non-crystalline Ga-Zn oxide of metal composition Ga:Zn = 1:1, Ga atom (neighbours O at 1.84, 1.84 and 1.88 Å; nearest metal Zn at 2.80 Å; 4.36 Å from the defect) with the most spin in its sphere at an O vacancy holding one H (charge 0; as H on metal; the missing O was bonded to 1 Ga and 3 Zn; nearest metals Zn at 1.7 Å, Zn at 2.0 Å, Ga at 2.2 Å, Zn at 2.3 Å and Ga at 3.3 Å) | HSE06 on r2SCAN geometries (remark: a learned potential made the glass; this form is never the stable one in HSE06) | site-projected s spin magnetisation (PAW sphere) 0.111 electrons | p spin population ρ_p inside the atom's PAW sphere 0.123 electrons | d contribution to the atomic spin moment inside the PAW sphere 0.007 electrons
low-density amorphous structure of InGaZnO4 at 5.24 grams per cubic centimetre, Ga atom (bonded to 4 O; 3.96 Å from the defect) at interstitial H (charge -1; as H on metal; nearest metals In at 1.8 Å, In at 2.8 Å, Ga at 3.0 Å, Zn at 3.2 Å and In at 3.3 Å) | LAK on r2SCAN geometries (remark: such values missed their lab check; a learned potential made the glass; usually not the lowest form at this charge; includes a lasting rearrangement of the glass; the sign means little, as η is near 1) | nuclear quadrupole coupling constant C_Q of ⁷¹Ga -19.0 MHz
otherwise H-terminated Si(001)-(2×1), reaction SiHCl* → Si* + HCl(g) (elimination from an adsorbed fragment; the group's Cl leaves with one of its own H atoms) bridging neighbouring atoms of two dimers in one row (Si and Si), 2.36 nm² surface cell | transition-state theory on RPBE//r2SCAN+rVV10 (remark: not checked against measurements; the reference surface relaxed to a lower form) | log10 of the rate coefficient for crossing the barrier, in s⁻¹, at 400 °C -2.7 | log10 of the rate coefficient for crossing the barrier, in s⁻¹, at 600 °C 1.1 | log10 of the rate coefficient for crossing the barrier, in s⁻¹, at 800 °C 3.5 | log10 of the rate coefficient for crossing the barrier, in s⁻¹, at 1000 °C 5.1
second transition state in the aqueous cleavage of the Si-H bond of Si(SiH3)(OH)2-H (a cluster model of silicon) by HF2⁻, 3 further explicit waters, etchant at 1 mol/L, associative path; at this point: Si-H breaks and H transfer | B3LYP-D4/C-PCM | Si–H(leaving group) distance 1.816 Å | modulus of the imaginary frequency ω_i 307 cm^-1
amorphous In-Ga-Zn oxide (In:Ga:Zn = 5:1:6), Zn atom (bonded to 5 O; to 4 O without the defect; 2.95 Å from the defect) at an O vacancy holding one H (charge +1; as H on metal; the missing O was bonded to 2 In and 2 Zn; nearest metals Zn at 2.0 Å, In at 2.3 Å, Zn at 2.4 Å, In at 2.5 Å and Zn at 2.9 Å) | LAK on r2SCAN geometries (remark: such values missed their lab check; a learned potential made the glass) | QCC C_Q for Zn-67 15.6 MHz
α-cristobalite SiO2(101) with 4.9 single silanols per nm², C atom (in C8H13HfO; bonded to 3 H and Hf) of the adsorbed product of the step O-H* + Hf(MeCp)2Me(OMe) → O-Hf(MeCp)Me(OMe)* + MeCpH, coverage 0.61 per nm² | r2SCAN on r2SCAN+rVV10 geometries (remark: the product may have lower forms) | ground-state Bader charge of C -0.43 e | atoms-in-molecules (AIM) charge on C with the core vacancy present and its charge counted -1.25 e | screening electrons gained by the adsorbate with the core hole (Bader count, which overstates charge transfer) 0.09
polar orthorhombic (Pca21) Hf0.5Zr0.5O2 with Ba on 6.25% of the cation sites and compensating vacancies on 3.12% of the O sites, stress-free, one quasi-random Hf15Zr15Ba2O62 cell, uniform polarization reversal with oxygen crossing the cation planes, through Pbcm | r2SCAN+rVV10 | average anion displacement during polarization switching, measured against the cations 0.646 Å | effective anion charge averaged over the switching path -2.04 e
amorphous In-Ga-Zn-O (In:Ga:Zn = 3:1:2), In atom (bonded to 7 O at 2.06 to 2.45 Å), undefected host, quenched structure no. 1 | r2SCAN with semicore states (remark: such values missed their lab check, which had only other elements; a learned potential made the glass) | ¹¹⁵In quadrupole coupling C_Q (eQV_zz/h) -310 MHz
polar orthorhombic HfO2 (space group 29) with cation-site Mg at 3.12% and compensating O vacancies on 1.56% of the O sublattice, one Hf31MgO63 quasi-random supercell as a single-domain (001) film, equibiaxial strain of -3%, Voigt axes set with 1 on the long axis and 3 on the polarization vector counted from the fluorite structure | r²SCAN (remark: not checked against measurements) | C11 476 GPa | C22 414 GPa | C33 449 GPa | C23 166 GPa | C13 148 GPa | C12 217 GPa
ferroelectric orthorhombic (Pca2_1) HfO2(111) sandwiched between short-circuited Rh(111) electrodes, film: 6 cation layers, single domain, electrodes: FCC Rh strained to film, interfaces: abrupt, polarization reference: cubic fluorite | r2SCAN+rVV10 (remark: not checked against measurements) | fraction of the bulk out-of-plane polarization retained at the center of the film 104 %
the product complex of the gas-phase ligand exchange In(CH3)3 + SiH2I2 → In(CH3)2I + SiH2ICH3, singlet | ωB97X-D3(BJ) | r(Si–C) for the bond made in the reaction 1.85 Å | MBO of the Si–C bond that forms in the reaction 1.15
Si-doped InGaZnO4 (R3m, 11.1% of Ga sites substituted, 1.4×10²¹ cm⁻³), crystal with separate Ga and Zn layers, neutral dopants in a periodic supercell, undoped r2SCAN lattice parameters, without SOC | TASK on r2SCAN geometries (remark: not checked against measurements) | Fermi energy above the conduction band edge for jellium doping of the pure host to the same electron density 1.262 eV
magnesium-doped wurtzite ZnO (33.3% of cation sites), (0001) film under -3% biaxial strain, one quasirandom Zn32Mg16O48 supercell, lowest of the unconstrained polarization-reversal paths found, 48 f.u. reversed | GGA-PBEsol (remark: not checked against measurements) | barrier height for polarization switching 63.1 meV per formula unit
one Ne atom on free-standing monolayer 1H-WS2 with two S vacancies, one in each face and as close as they can be | RPBE-D3(0) on r2SCAN+rVV10 geometries (remark: r2SCAN+rVV10 missed its lab check on the few such cases measured) | physisorption binding energy E_b (negative for a bound state) -0.063 eV
removal of one chlorine atom from an isolated NHCl molecule to leave NH | PBE0-D3(BJ)//ωB97X-D3(BJ) (remark: not checked against measurements) | bond dissociation energy at 0 K 2.75 eV
amorphous Si3N4, surface groups: 4.3 NH2/nm² + 4.3 NH/nm², reaction N-H* + MoO2(acac)2 → N-MoO2(acac)* + Hacac (MoO2(acac)2 = bis(acetylacetonato)dioxomolybdenum) at a full inhibitor layer of acetylacetone (enol) (bound by Hacac + NH2* → C5H7O2* + NH3; 3.4 per nm²), 1.16 nm² periodic slab, gas held at 10 Pa | transition-state theory on r2SCAN+rVV10 (remark: not checked against measurements; crowded by its periodic images; from a constrained structure, not a true saddle; its edge-sharing tetrahedra may be unusually reactive; one patch of a glass that a learned potential made; the slab has a lower form; with estimated vibrations) | k_B T² d ln k/dT for the reaction from the adsorbed state at 250 °C 4.51 eV | log10 A (s⁻¹), reaction from the adsorbed state, 250 °C 11.7 | log10 of the rate constant from the adsorbed state in s⁻¹ at 250 °C -31.8